Q: What does HSE give for Ba3SnS4 (R3m)?
A: The calculated energy band gap is 2.0 eV.

Task: estimate the r2SCAN+rVV10 result for CsRbSe (I4/m).
Answer: calculated energy band gap 1.9 eV